DFT results

## TiN(001) on a CaWO4(001) (scheelite structure) substrate
r²SCAN+rVV10 results
interfacial distance: 2.09 Å

## Fd-3m LaRu2(111) contact to P4_2/mnm TiO2(101)
r²SCAN+rVV10 with HSE06 band edges results
remark: this method failed a lab check: a barrier's change between two metals on one substrate
Ec − EF at the interface: 0.42 eV
EF − Ev at the interface: 2.95 eV

## Be(0001) on an Al2O3(0001) (corundum structure) substrate
r²SCAN+rVV10 results
remark: this method failed its lab check
ideal work of separation (W_sep): 1.07 J/m²
adhesion energy Wad (capped at twice the metal's surface energy): 1.07 J/m²
equilibrium contact angle: 118 °

## I4/mcm TiSb2(101)/P3_121 BaZnO2(10-10) interface
r²SCAN+rVV10 results
shortest distance across the interface: 1.77 Å
interface dipole (ID): 0.68 eV

## Al0.5625Ga0.4375As/Al0.9375Ga0.0625As0.6875P0.3125 on Al0.75Ga0.25As(001)
HSE06+SOC results
CBO (Al0.9375Ga0.0625As0.6875P0.3125 − Al0.5625Ga0.4375As): -0.354 eV
VBO (Al0.5625Ga0.4375As − Al0.9375Ga0.0625As0.6875P0.3125): 0.308 eV
calculated bandgap of Al0.5625Ga0.4375As: 1.952 eV
calculated bandgap of Al0.9375Ga0.0625As0.6875P0.3125: 1.907 eV

## R-3m CuRhO2(01-12)/Pnnm FeAs2(101) interface
r²SCAN+rVV10 results
separation work: 2.07 J/m²
shortest distance across the interface: 1.98 Å
interface dipole (ID): 0.01 eV

## Fm-3m RbF(100)/R-3m KNdS2(10-14) interface
r²SCAN+rVV10 results
separation work: 0.33 J/m²
shortest distance across the interface: 2.30 Å
interface dipole (ID): -2.15 eV

## Si(110)–TiNi2Ga interface
r2SCAN results
areal energy density of the interface: 0.38 J/m²

## ZrO2–largely disordered LuY interface
r2SCAN results
remark: a learned potential made the glass; this method failed its lab check
eWF: 3.612 eV

## Al2O3–crystalline Zr3Mg interface
r²SCAN with HSE06 band edges results
remark: a learned potential made the glass; doubtful
EF − Ev at the interface: 4.554 eV

## P impurity on the Si site at the interface between C54-phase TiSi2(111) and Si(001), areal density 1.12 × 10¹⁴ cm⁻²
r2SCAN results
remark: an idealized interface; this method failed its lab check
n-type Schottky barrier ΦBn: 0.30 eV
Schottky barrier height to p-type material, φBp: 0.48 eV

## AlN on an InAs substrate
dielectric-dependent PBE0 results
remark: a learned potential made the glass; this method failed its lab check
calculated dielectric film band gap (Eg): 3.638 eV

## Fm-3m ScSe(100) on P4/nmm Ba2OTe(001)
r²SCAN+rVV10 results
remark: this method failed a lab check: work of separation
separation work: 0.33 J/m²

## Ge(110)–TiAl3 interface
r²SCAN with HSE06 band edges results
remark: this method failed its lab check
Ec − EF at the interface: 0.47 eV
EF − Ev at the interface: 0.18 eV

## P-62m TaN(10-10)/Pmmn Ag3Sn(100) interface
r²SCAN+rVV10 results
separation work: 2.70 J/m²
shortest distance across the interface: 2.38 Å
contact potential difference: -0.90 eV

## SrHfO3/KTa0.5Nb0.5O3 heterojunction on KTa0.5Nb0.5O3(001)
a dielectric-dependent hybrid+SOC results
VBO (SrHfO3 − KTa0.5Nb0.5O3): -0.284 eV
calculated bandgap of SrHfO3: 6.315 eV
calculated bandgap of KTa0.5Nb0.5O3: 3.288 eV

## F-43m BN(100)/C2/m In2Ge2O7(010) interface
r²SCAN+rVV10 results
separation work: 2.38 J/m²
shortest distance across the interface: 1.39 Å
interface dipole (ID): 0.46 eV

## Hf0.5Y0.5O1.5N0.17 on a 4H-SiC substrate
r²SCAN with hybrid band edges results
remark: a learned potential made the glass
valence-band offset ΔEv (barrier for holes from 4H-SiC into Hf0.5Y0.5O1.5N0.17): 1.367 eV

## Fm-3m YH2(111) on Fm-3m ZrO2(111)
r²SCAN+rVV10 results
remark: this method failed a lab check: work of separation
separation work: 1.97 J/m²

## Pm-3m LaSn3(110)/Imma Zn2SnO4(010) [spinel (110)] interface
r²SCAN+rVV10 results
shortest distance across the interface: 2.10 Å
interface dipole (ID): -1.06 eV

## SiGe(001)–La interface
r²SCAN with HSE06 band edges results
Ec − EF at the interface: 0.47 eV
EF − Ev at the interface: 0.56 eV

## Al2O3–crystalline Lu3Hf interface, with 2 O/nm² at the interface
r²SCAN with HSE06 band edges results
remark: a learned potential made the glass; doubtful
EF − Ev at the interface: 4.894 eV

## HfO2–Ni interface
r2SCAN results
remark: a learned potential made the glass; this method failed a lab check: effective work function on HfO₂
eWF: 4.213 eV

## Mg5Ga2 on 4H-SiC(0001)
r2SCAN results
areal energy density of the interface: 1.33 J/m²